Calculated properties

formula  space group  case  method  remark  result
(V_O + N) near the interface of amorphous SiO2 with overlying orthorhombic HfO2(100)  -  at a depth of 0.3 Å in orthorhombic HfO2, measured from interface 1  r²SCAN  one site in one model; the defect moves or rebonds away from this site; includes a wider rearrangement of the stack; the same calculation in HSE06 missed its lab check  transition level above valence band of orthorhombic HfO2 (+5/0) 1.33 eV; transition level above valence band of orthorhombic HfO2 (+5/-1) 1.35 eV
SiH3Cl* → SiH3* + Cl* on tetragonal MoSi2(112), Si-terminated, 1.8 C6H6 nm⁻² precoverage  -  supercell area of 1.65 nm²  harmonic transition-state theory on RPBE//rev-vdW-DF2  an adsorbed state may be short-lived  log10 of the backward rate constant in s⁻¹ (300 °C, per site at unit coverages) -1.3
alpha-Al2O3  -  substitutional carbon impurity at the aluminum site (C(Al)), spin magnetic moments of 1 and 0 μB in charge states +2 and +1, respectively  HSE06  -  mass-weighted displacement ΔQ between the charge states (+2/+1) 1.57 amu^½ Å; largest displacement of an atom between the charge states (+2/+1) 0.15 Å
B4 ZnO  -  pair made of an oxygen vacancy and a substitutional nitrogen impurity at the oxygen site (V(O)–N(O)), charge +1, Cs symmetry, local vibrational mode: the highest of 3 found about its light atoms  HSE06 at r2SCAN's lattice  its lab check passed, but had no case like this  harmonic wavenumber 717 cm-1
clean Ni(111)  -  ordered monolayer of the thiol C12H23F3S (R-SH → RS* + ½ H2, R = 12,12,12-trifluorododecyl), molecules packed at 3.85 per nm², 1 to a cell  r2SCAN+rVV10 on rev-vdW-DF2 geometries  not checked against measurements  reaction energy per molecule (from the uncoated surface and the gas, negative if favourable) -2.84 eV; work function of the uncoated surface 5.00 eV
phosphorus occupying aluminum sites at a Σ7 (321)/[-111] symmetrical tilt boundary in RuAl with the CsCl structure  -  areal solute density 1.0 atoms/nm²  RPBE  not checked against measurements  segregation energy from the same sort of site in bulk RuAl (negative if bound) (most stable site) -0.57 eV
bare Ge(100), with buckled dimers (p(2×2))  -  band of the rock of CH3 bonded to N (mixed with the antisymmetric deformation of CH3 bonded to N; the highest in wavenumber of 3 such; 4 modes per cell) at the reacting site after the step Hf(NMe2)4 → Hf(NMe2)3* + NMe2*, 1.3 nm² cell  PBEsol  not checked against measurements; another conformer than in r2SCAN+rVV10; the product may have lower forms  infrared intensity (per cell, field normal to the surface) 19 km/mol
gas-phase abstraction Ir(EtCp)(CO)2 + O → Ir(cyclo[C(CH2CH2)CHCHCHCH])(CO)2 + OH  -  -  ωB97X-D3(BJ)  -  reaction entropy at 298 K and 1 bar 30.7 J/(mol K); zero-point contribution to the reaction enthalpy -17.7 kJ/mol
a-SiO2 between two Ru(0001) contacts (1.1 extra O/nm²)  -  O atom (bonded to 1 Nb at 1.98 Å and 3 Ru at 2.14 to 2.20 Å; bonded to the added Nb; 1.5 Å outside the electrode's outer plane) at Nb on Si's site (2.5 Å into the amorphous SiO2 from the electrode's outer plane) in a stack  PBEsol ΔSCF on r2SCAN geometries  atoms' shifts narrowly missed their lab check; one small model of the interface; the oxide's binding energies are probably too high  core-level O 1s binding energy (from the Fermi level, calibrated to one measured line) 530.73 eV
hydroxylated m-HfO2(-111) with terminal and bridging OH coverages of 2.3 and 2.3 nm⁻²  -  Cl atom (bonded to In, and to Hf of the surface; one of 2 alike) of intact adsorbed InCl3, adsorbed at an areal density of 0.76/nm²  r2SCAN+rVV10  -  bond length Cl-In 2.47 Å; bond length Cl-Hf (to the surface) 2.71 Å; height above the adsorbate-free surface's top heavy atom 0.9 Å
added Nb atom in a-SiN:H (H content 20 at.%)  -  q = +4, EF = Eg/2 above the VBM, average of the lowest-energy sites of all cells  DD-PBE0 on r2SCAN geometries  not checked against measurements; the glass is a bond-switching model; the guest binds to a flaw of the glass in some cells  solution energy (against a free Nb atom) -0.46 eV
Rh(PF3)* → Rh* + PF3* on the Al/Rh-terminated RhAl(110) surface with 4.0 Al(CH3) nm⁻² preadsorbed  -  supercell area of 1.01 nm²  RPBE//rev-vdW-DF2  this method puts whole depositions too far uphill  reaction energy (each species adsorbed separately) -0.17 eV
RhSi  Pnma  Zn migration by the vacancy mechanism, on Si's site, paired with a vacancy of Si, axes b < a < c  r²SCAN  -  Bader charge of Zn (in the lowest state) 0.40 e; magnetic moment of Zn (in the lowest state) 0 μB; relaxation volume (in the lowest state) -1.6 Å³; shortest Zn-Rh distance (in the lowest state) 2.51 Å; shortest Zn-Si distance (in the lowest state) 2.58 Å
the aqueous equilibrium [In(C10H13N2O8)(H2O)] + H2O ⇌ [In(C10H12N2O8)(H2O)2]⁻ + H⁺  -  ligand, in any protonation state: ethylenediaminetetraacetate  r2SCAN-D4/SMD//B3LYP-D4 with 12 explicit outer waters  the same calculation in ωB97M-V/SMD missed its lab check; the method's mean absolute error on like measurements is 2.6 log units  pKa at 25 °C 2.0
interstitial N near the interface of SiO2 on Si3N4  -  1.3 Å into the amorphous Si3N4 from interface 1, bonded to 1 N + 1 Si at charge +1, bonded to 1 N + 2 Si at charge -1  HSE06  one site in one model  net spin moment (charge state 0) 1 μB; length of the N atom's shortest bond, to N (charge state 0) 1.341 Å; intrinsic atomic orbital (IAO) charge of the N atom (charge state 0) -0.54 e; largest Hirshfeld spin of one atom, on N (charge state 0) 0.55 μB
ordered Mg0.5Zn0.5Se  P-4m2  cobalt interstitial (Co(i)), ordered alloy  r2SCAN+rVV10  -  Bader charge of the Co atom (defect charge +2) 0.78 e; Bader charge of the Co atom (defect charge +1) 0.46 e; Bader charge of the Co atom (defect charge 0) 0.18 e
amorphous Ga-Zn oxide (Ga:Zn = 1:2)  -  Zn atom (bonded to 5 O at 1.96 to 2.30 Å), defect-free, quenched sample 3  r²SCAN  such values missed their lab check; a learned potential made the glass  quadrupole coupling C_Q of ⁶⁷Zn 20.0 MHz; field-gradient asymmetry η 0.59
TiSi  Pnma  substitutional scandium impurity at the titanium site (Sc(Ti)), chemical potentials bounded by the elemental phases or spontaneous vacancy formation, competing compounds not considered  optB86b-vdW on r2SCAN geometries  not checked against measurements  solution energy (Ti-rich, Sc from bulk Sc) 0.13 eV; solution energy (Si-rich, Sc from bulk Sc) -1.42 eV
cubic BAs  F-43m  carbon interstitial (C(i)), most stable configuration on the diffusion path  r²SCAN  not checked against measurements  lowest principal value of the elastic dipole (positive if it expands the crystal) (charge 0) -2.2 eV; middle principal value of the elastic dipole (positive if it expands the crystal) (charge 0) 9.2 eV; highest principal value of the elastic dipole (positive if it expands the crystal) (charge 0) 27.0 eV
bare β-Si3N4 (0001) surface  -  surface Si atom (bonded to 3 N, and to I of the adsorbate; 0.2 Å below the adsorbate-free surface's top heavy atom) beside reacted SiH2I2 (split into H2ISi (on N and Si) and I (on Si)), adsorbed at an areal density of 0.67/nm²  r2SCAN ΔSCF on r2SCAN+rVV10 geometries  its lab check passed, but had no case like this; the surface is metastable, as it has a lower form; other products may be lower  core-level Si 2p3/2 binding energy (from the vacuum level of the adsorbate-free surface, calibrated to one measured line) 107.66 eV; core-level Si 2p3/2 binding-energy shift (relative to the substrate's own line) 0.85 eV; initial-state part of the Si 2p3/2 shift (relative to the substrate's own line) 1.09 eV; final-state (screening) part of the Si 2p3/2 shift (relative to the substrate's own line) -0.24 eV
HCl on the Al-terminated (110) surface of Al3Ta precovered with 9.3 C/nm²  -  supercell area of 1.4 nm²  optB88-vdW//rev-vdW-DF2  the same calculation in rev-vdW-DF2 missed its lab check on clean surfaces; the surface itself rearranges; an adsorbed state may be short-lived; the layer has a lower arrangement that the search missed; the search may have missed a lower arrangement of the layer; may include a further rebuilding of the surface  adsorption energy (negative if bound) -0.44 eV; change in adsorption energy from the clean surface (positive if weaker) -0.14 eV
amorphous In-Ga-Zn oxide (In:Ga:Zn = 1:3:2)  -  O atom (neighbours Ga at 1.80 Å (which has 5 O), Zn at 2.00 Å (5 O), In at 2.12 Å (5 O); 3.04 Å from the defect) at an O vacancy (charge +2; the missing O was bonded to 2 Ga and 1 Zn; nearest metals Ga at 1.9 Å, Zn at 2.1 Å, Ga at 2.6 Å, Ga at 3.2 Å and Zn at 3.3 Å)  LAK on r2SCAN geometries  such values missed their lab check; a learned potential made the glass  quadrupole coupling C_Q of ¹⁷O 5.78 MHz; field-gradient asymmetry η 0.67
unpassivated diamond (100) 2×1 with symmetric dimers  -  Cl atom (in C2H6ClSi; bonded to Si) of reacted SiMe3Cl (split into C2H6ClSi (on C) and CH3 (on C)), adsorbed at an areal density of 0.99/nm²  r2SCAN ΔSCF on r2SCAN+rVV10 geometries  not checked against measurements; other products may be lower  core-level Cl 2p3/2 binding-energy shift (relative to Cl bonded to Si in gaseous SiMe3Cl) -0.53 eV; initial-state part of the Cl 2p3/2 shift (relative to Cl bonded to Si in gaseous SiMe3Cl) 1.07 eV; final-state (screening) part of the Cl 2p3/2 shift (relative to Cl bonded to Si in gaseous SiMe3Cl) -1.60 eV
the gas-phase abstraction Al(C2H5)3 + Br → Al(C2H4)(C2H5)2 + HBr  -  -  r2SCAN-D4//ωB97X-D3(BJ)  the same calculation in ωB97M-V missed its lab check on activation energies; the saddle lies below the separated products  activation enthalpy at 298 K (from separated reactants, doublet path) -45.7 kJ/mol